RPBE//rev-vdW-DF2 gives the reaction Ru(C6H6)(chd)* → Ru(C6H6)* + chd* on Al-terminated RuAl(100) precovered with 1.2 chd per nm² (1.61 nm² cell, chd: 1,3-cyclohexadiene) (remark: no saddle, and the path may rise further) an energy of the proposed path's top relative to the gas-phase reactant of 4.31 eV. rev-vdW-DF2 gives I-I bond scission in adsorbed I2 to give 2 I* on W(110) (remark: this method missed its lab check; no saddle, as the path falls straight to the products; a reactant or product has no intact minimum) an energy of the proposed path's top relative to the gas-phase reactant of -2.32 eV.